Calculated properties

| crystal | system | functional | remark | result |
|---|---|---|---|---|
| HfO2(-111) (monoclinic, hydroxylated, 2.3 terminal OH nm⁻² + 2.3 bridging OH nm⁻²) | C atom (bonded to H and 2 N) of intact adsorbed imidazole, coverage 0.76 per nm² | HSE06 ΔSCF on r²SCAN+rVV10 geometries | its lab check passed, but had no case like this | C 1s BE (vs. E_vac of the adsorbate-free surface, one-point calibration to experiment) 292.39 eV |
| Ru(0001), with a quarter layer of O in hcp hollows (2×2) | C atom (in CH3Al; bonded to 3 H and Al) of reacted AlHMe2 (split into CH4Al (on O and Ru) and CH3 (on Ru)), coverage 0.99 per nm² | RPBE ΔSCF on r²SCAN+rVV10 geometries | its lab check passed, but had no case like this; other products may be lower; the hole is probably overscreened in this small cell | C 1s core-level binding energy relative to EF (calibrated against one experimental peak) 283.85 eV |